When one H2O molecule in SnO2 (amorphous) (at one cell's bottleneck, in a ring of 5 Sn and 5 O atoms, centred 0.96 Å from the nearest atom of the undisturbed glass, closest contact H to O 1.33 Å, at the transition state) is calculated with r2SCAN+rVV10 (remark: a learned potential made the glass; bonds of the glass change; for the intact gas, which may also react with the glass; the barrier is only a lower bound for its path), the sum of the net Bader charges of the molecule's atoms is -0.05 e, the maximum intramolecular bond length d_max is 1.030 angstrom, the largest atomic displacement u_max (glass atoms only) is 2.03 angstrom, the glass deformation energy E_def is 2.45 eV and the residual E_strain (gas removed) is 0.17 eV. We ran DFT (r2SCAN) on a F_O-La_Hf pair in monoclinic HfO2 (energetically preferred configuration in each charge state) (remark: not checked against measurements) and found that its lowest eigenvalue of the elastic dipole tensor in charge state -2, with the Fermi level at the VBM (positive for lattice expansion) is 16.2 eV, its P2 (principal elastic dipole components ordered P1 ≤ P2 ≤ P3, positive = expansive), q = -2, EF = E_VBM is 20.0 eV and its maximum eigenvalue of the elastic dipole tensor Pij for q = -2 and EF = E_VBM (positive = expansive) is 26.0 eV. We ran r2SCAN molecular dynamics on a primary knock-on boron atom in BN (F-43m) (PKA coordinated by 4 N, 184-atom supercell, 0 K, recoil direction [-1 0.15 0.55], 46° from the direction to a bonded neighbor, impact parameter 0.7 Å with the N atom 2.9 Å ahead) and found that its maximum PKA displacement at a recoil energy of 97.2 eV is 3.93 angstrom and its maximum PKA displacement at a recoil energy of 106 eV is 4.59 angstrom. When N2H4 adsorbed on Mo(110) precovered with 1.1 PhMe per nm² (lateral cell area: 1.75 nm²) is calculated with r2SCAN+rVV10//rev-vdW-DF2 (remark: the same calculation in rev-vdW-DF2 missed its lab check on clean surfaces), the adsorption energy E_ads (negative = bound) is -1.64 eV. We ran PBE0-D3(BJ) on r2SCAN+rVV10 geometries on the reaction Si-C + HCl → Si-Cl + H-C of one molecule with one Si-C bond in a-SiCN:H with 21 at.% H (modeled as Si46N32C26H28) (minimum over the sampled bonds of this type) (remark: barely checked against measurements; the glass is a bond-switching model; this glass's gap and easiest reactions may be those of defects; probably about 0.2 eV too low, to judge by coupled cluster on molecules; the molecule may have easier ways to react) and found that its transition state energy ETS (referenced to the free gas and pristine glass) is 0.49 eV. We ran r2SCAN+rVV10 on a substrate-free film of 8 cation planes cut parallel to (100) from a halite-type ZnO crystal (Fm-3m) ((2×2) surface cell of 36 Å², 2 HF adsorbed per side) (remark: not checked against measurements) and found that its surface stress σs parallel to the 6.02 Å side of the cell (+ tensile, − compressive) is 0.81 N/m, its in-plane surface stress normal to the 6.02 Å lattice vector (positive = tensile) is 0.80 N/m and its absolute shear surface stress along the 6.02 Å lattice vector is 0.00 N/m. We ran RPBE//rev-vdW-DF2 on CH3C(O)CHC(CH2)O* → CH3CCHC(CH2)O* + O* on the Al-terminated Ni2Al3(10-11) surface (remark: not checked against measurements) and found that its reaction energy with each species adsorbed separately is -0.84 eV. We ran r2SCAN+rVV10 + harmonic transition-state theory on rescaled rev-vdW-DF2 geometries and vibrations on inward migration of B at the (100) surface of ferromagnetic Ni (B coverage 1.8 atoms/nm², from the most stable surface site to the most stable subsurface site up to 2.15 Å deep) (remark: not checked against measurements) and found that its log₁₀[k(200 °C)/s⁻¹] is 2.3, its log₁₀[k(300 °C)/s⁻¹] is 4.2 and its log₁₀[k(400 °C)/s⁻¹] is 5.5. When the electron-induced cleavage of a free Cr(C6H6)(CO)3 molecule into neutral Cr(C6H6)(CO)2, the CO⁺ fragment ion and 2 outgoing electrons is calculated with ωB97M-V//ωB97X-D3(BJ) (remark: not checked against measurements; the double hybrid and the other functionals disagree; a ground state's spin is unsure), the reaction threshold energy from thermochemistry at 0 K is 15.97 eV. We ran harmonic transition-state theory on RPBE//rev-vdW-DF2 on the elementary step *CO2 → *CO + *O over Sc/Si-terminated ScSi(010) (lattice parameters ordered c < a < b) (remark: the saddle has no imaginary mode on a rigid slab) and found that its 200 °C forward rate constant, log10(k/s⁻¹) is 4.6, its 300 °C forward rate constant, log10(k/s⁻¹) is 6.1, its 400 °C forward rate constant, log10(k/s⁻¹) is 7.2, its log10 kb (s⁻¹ per site, unit coverages) at 300 °C is 1.9 and its base-10 logarithm of the reactive sticking coefficient at 300 °C is 0.0. We ran LAK on r2SCAN geometries on an H atom (neighbours Ga at 1.68 Å (which has 4 O), Zn at 1.76 Å (4 O); nearest O at 2.43 and 2.51 Å) at an O vacancy with one H 2.3 Å away (charge 0; as H on metal; the missing O was bonded to 3 Ga; the metals nearest to the vacant site are Ga at 1.8 Å, Ga at 2.0 Å, Ga at 2.2 Å, Ga at 3.1 Å and Zn at 3.4 Å) in non-crystalline Ga-Zn oxide of metal composition Ga:Zn = 5:1 (remark: not checked against measurements; a learned potential made the glass; this form is never the stable one in HSE06) and found that its ¹H isotropic hyperfine coupling constant is 52.3 MHz, its principal value of A(¹H) with the smallest magnitude is 50.1 MHz, its principal value of A(¹H) with the second-largest magnitude is 50.7 MHz and its largest-magnitude principal value of the ¹H hyperfine tensor is 56.0 MHz. We ran ωB97M-V/SMD//B3LYP-D4 on the aqueous cleavage of the Si-N bond of Si(SiH3)2(NH2)-NHSiH3 (a cluster model of silicon-rich nitride) by OH⁻ (3 further explicit waters, etchant at 1 mol/L, associative path) (remark: this method missed its lab check) and found that its ΔE_elec of the reactant complex vs. separated reactants is -37.4 kJ mol⁻¹, its electronic energy of the first saddle point (Si–O bond formation) measured from the separated reactants is -28.8 kJ mol⁻¹, its Eel(INT1, adduct) − Eel(separated reactants) is -67.8 kJ mol⁻¹, its ΔE_elec of the H-transfer transition state TS2 vs. separated reactants is -33.6 kJ mol⁻¹, its ΔEel(separated reactants → adduct IM2) is -62.2 kJ mol⁻¹ and its electronic energy of the third transition state (formation of the Si–O bond) with respect to the isolated reactants is -21.8 kJ mol⁻¹. When an ordered monolayer of the alcohol C4H10O (R-OH → RO* + H*, R = butyl, H* on a surface anion) on bare rutile TiO2(110) (3.49 molecules per nm², 2 per cell) is calculated with rev-vdW-DF2 (remark: sensitive to the slab's thickness; protons moved, so the layer isn't quite the equation's product), the count of tail torsion angles in the gauche state is 0 per cell, the mean number of adsorbate–substrate bonds is 1 per molecule and the bond length ⟨r(O_mol–Ti_surf)⟩ is 2.07 angstrom. We ran r2SCAN molecular dynamics on the recoil ejection of As from the surface of GaAs(100)-(2×2), ending in As-S pairs (kick along the outward normal to the As atom, which has 2 As-Ga and 1 As-S bonds to the surface and is outermost, 1.28 nm² cell at 0 K) (remark: not checked against measurements; from the kinematics of one elastic head-on hit from behind, so not a sputtering threshold) and found that its E_min for He ions to deliver the threshold recoil is 34.1 eV, its E_min for Ne ions to deliver the threshold recoil is 9.82 eV, its E_min for Ar ions to deliver the threshold recoil is 7.24 eV, its E_min for Kr ions to deliver the threshold recoil is 6.59 eV, its E_min for Xe ions to deliver the threshold recoil is 7.10 eV and its min. e-beam energy for threshold recoil is 189 keV. When the reaction Si-H* + AlEt3 → Si-Et* + AlHEt2 (ligand's swap with surface hydrogen) on H/Si(100)-(2×1) with one H at each end of every dimer (lateral cell size 1.18 nm²) is calculated with RPBE//r2SCAN+rVV10 (remark: not checked against measurements), the E_ads before reaction (negative = bound) is 0.37 eV, the reaction energy from separated reactants to separated products is 0.07 eV, the reaction energy ΔE at the best site sampled, with reactants and products at infinite separation is 0.13 eV, the E(adsorbed products before desorption) − E(separated reactants) is 0.75 eV and the desorption energy E_des of the gaseous product is -0.68 eV. When an O atom (neighbours In at 2.00 Å (which has 5 O), In at 2.09 Å (5 O), In at 2.13 Å (6 O)) in non-crystalline In-Ga oxide of metal composition In:Ga = 2:1 (defect-free, melt-quenched sample 7, broadened by 1 eV, energy scale aligned to the experimental peak of ZnO) is calculated with r2SCAN with half a core hole (remark: not checked against measurements; a learned potential made the glass), the absolute height of the 1st of 2 peaks in the oxygen K-edge absorption spectrum is 0.89 Mb and the O K-edge absorption cross section at the 2nd of 2 peaks is 0.90 Mb. When anatase TiO2 (I41/amd) with Cl on 3.12% of the O sites (1.8×10²¹ cm⁻³) (periodic array of neutral dopants, at the undoped r2SCAN lattice, site symmetry m, no spin-orbit coupling) is calculated with DFT (r2SCAN) (remark: not checked against measurements; the Fermi level is uncertain), the Fermi level position with respect to the conduction band edge (EF − Ec) is 0.423 eV. When an O atom (bonded to 2 In and 1 Zn; 2.57 Å from the defect) at interstitial H (charge -1; as H on metal; nearest metals Zn at 1.6 Å, In at 1.9 Å, Zn at 2.2 Å, In at 3.2 Å and In at 3.2 Å) in non-crystalline In-Zn oxide of metal composition In:Zn = 1:1 is calculated with DFT (r2SCAN) (remark: not checked against measurements; a learned potential made the glass; usually not the lowest form at this charge; without the cell's charged background, about 0.2 eV higher per unit of positive charge; with the core hole its sign may differ), the ΔEB(O 1s, initial state) with respect to the pristine-film O average is -0.30 eV and the change in the atom's initial-state O 1s binding energy on introducing the defect is -0.11 eV. When the reaction O-H* + SiMe(NMe2)3 → O-SiMe(NMe2)2* + HNMe2 (first ligand exchange) on α-cristobalite SiO2(101) with 4.9 single silanols per nm² (1.63 nm² cell) is calculated with RPBE//r2SCAN+rVV10 (remark: not checked against measurements), the E_ads before reaction (negative = bound) is 0.14 eV, the reaction energy from separated reactants to separated products is -0.63 eV, the reaction energy ΔE at the best site sampled, with reactants and products at infinite separation is -0.75 eV, the E(adsorbed products before desorption) − E(separated reactants) is -0.42 eV and the desorption energy E_des of the gaseous product is -0.21 eV. When gallium impurity atoms dissolved in ZrB2 (P6/mmm) (chemical potentials bounded by the elemental phases or spontaneous vacancy formation, competing compounds not considered) is calculated with DFT (r2SCAN) (remark: this method missed its lab check; may not be converged with the cell's size; this route is in doubt), the equilibrium activation energy Q for diffusion via Zr vacancies in the Zr-rich limit, measured from its lowest-energy site is 13.53 eV and the equilibrium activation energy for diffusion by the Zr vacancy mechanism, relative to its most stable site (B-rich limit) is 6.24 eV. When diffusion of the interstitial N along the coincidence interface of tetragonal MoSi2(110) with N-terminated WC-type TaN(0001) (4:9 coincidence cell, rotation angle 0.1°, TaN strained by 2.8% and 2.5%) is calculated with DFT (r2SCAN) (remark: this method missed its lab check; an idealized interface; some host atoms leave their sites in the lowest form), the ΔE_seg (reference: same defect in bulk MoSi2, negative = segregation favored) is -3.65 eV. When interstitial oxygen near the 4H-SiC(1-100)/SiO2 interface (within amorphous SiO2, 0.1 Å off interface 2, attached to 3 Si in charge state q = +2, to 2 Si in charge state q = -2) is calculated with DFT (r2SCAN) (remark: one site in one model; includes a wider rearrangement of the stack; the defect moves or rebonds away from this site; the same calculation in HSE06 missed its lab check), the E(+1/0) − EV in terms of the 4H-SiC valence band edge is 0.97 eV. We ran optB86b-vdW on r2SCAN geometries on vacancy-mediated migration of chromium in NiAl (Pm-3m) (substitutional on the Al site, paired with V_Al) (remark: not checked against measurements; in the lowest pair an atom of Ni has filled the Al vacancy and left its own site empty) and found that its vacancy–solute binding energy, positive for attraction is 0.03 eV. We ran DD-PBE0 on HSE06 geometries on K on Al's site in wurtzite AlN (P63mc) (charge -1, spin 1/2, about Cs symmetry, nucleus: K with 5 N at 2.29 to 3.10 Å, part of the defect, 2.29 Å from the atom with the most spin) and found that its CQ(³⁹K) is 5.41 MHz and its integrated spin magnetization in the atom's Voronoi volume is 0.049 electrons. When the aqueous cleavage of the Sn-O bond of Sn(OH)3-OZn(OH)(H2O)2 (a cluster model of an oxide of In, Ga, Zn or Sn, such as IGZO or ITO) by H2O2 (keeping its O-O bond) (explicit solvation by 3 further H2O, 1 mol dm⁻³ etchant, mechanism in which the metal first coordinates the new ligand) is calculated with r2SCAN-D4/SMD//B3LYP-D4 (remark: this method missed its lab check; the change with temperature is unreliable; the metal has fewer neighbors than in many solids, so may react far more easily than its film; the metal may hold too few waters; ωB97M-V's barriers on metals are below measured ones; forms with a further bridge, which can be much lower, were left out), the log10 of the Eyring rate constant per bond (s⁻¹) at 80 °C and 1 M etchant is 5.6. We ran RPBE on rescaled r2SCAN geometries on a freestanding 1.47-nm-diameter nanowire oriented along the [100] direction of OsAl (Pm-3m) (Al19Os19 per period, 38 atoms in total) (remark: this method missed its lab check on elements' work functions) and found that its electron work function is 4.45 eV. We ran LAK on r2SCAN geometries on a Ga atom (bonded to 5 O at 1.86 to 2.06 Å) in non-crystalline In-Ga oxide of metal composition In:Ga = 1:2 (undefected host, quenched structure no. 6) (remark: such values missed their lab check; a learned potential made the glass) and found that its ⁷¹Ga quadrupole coupling constant (C_Q) is -7.2 MHz. When an O atom (neighbours Zn at 2.00 Å (which has 4 O), In at 2.03 Å (5 O), In at 2.23 Å (6 O), In at 2.39 Å (6 O); 2.11 Å from the defect) at an O vacancy (charge +2; the missing O was bonded to 4 In; nearest metals In at 1.8 Å, In at 2.4 Å, In at 2.9 Å, In at 3.0 Å and Zn at 3.2 Å) in non-crystalline In-Zn oxide of metal composition In:Zn = 5:1 is calculated with LAK with a full core hole on r2SCAN geometries (remark: such values missed their lab check; a learned potential made the glass), the change in oxygen K-edge X-ray absorption onset energy from that of the same atom without the defect is -0.38 eV and the O K-edge absorption centroid shift relative to the same atom without the defect is -0.33 eV. When Mn/Al(100), single adatom at a close-packed step is calculated with transition-state theory on RPBE with r2SCAN+rVV10's prefactor (remark: the same calculation in r2SCAN+rVV10 missed its lab check on barriers; the adatom is metastable, as it's lower once it enters or rearranges the surface), the hopping rate per path along the step edge, at its foot, at 25 °C is 3.2e+06 s⁻¹, the hopping rate per path along the step edge, at its foot, at 100 °C is 5.3e+07 s⁻¹, the hopping rate per path along the step edge, at its foot, at 250 °C is 1.3e+09 s⁻¹ and the hopping rate per path along the step edge, at its foot, at 400 °C is 7.7e+09 s⁻¹. When a bilayer of boron phosphide on WSSe (Se-W-S from the bottom) sliding from AbA Ba to AbA Cb stacking (site order bottom to top, uppercase = anion, coherently strained layers) is calculated with rev-vdW-DF2 (remark: not checked against measurements), the unit-cell parameter is 3.221 angstrom, the change in the vacuum-to-vacuum electric potential difference, top minus bottom is 158.3 mV and the switchable out-of-plane polarization P_2D (half the absolute change in dipole per area) is 0.701 pC/m. We ran r2SCAN+rVV10 on the reaction B-O + H2S → B-SH + H-O of one molecule with one B-O bond in borophosphosilicate glass with three B and two P to 14 Si (modelled as Si28B6P4O75) (at one 1.37 Å bond picked for a low transition state, with the attacked B bonded to 3 O, and the leaving O to 1 B and 1 Si at an angle of 118° to the bond) (remark: this method missed its lab check on reaction energies; the glass is a bond-switching model; the attacked bond doesn't fully break) and found that its net reaction energy E_rxn (reference: molecule in vacuum and empty glass matrix, negative values favorable) is 0.73 eV. We ran RPBE on r2SCAN geometries on migration of the aluminum interstitial in Mo3Si (Pm-3n) (remark: not checked against measurements) and found that its true interstitial energy above the ground-state configuration on a host lattice site is 0.09 eV.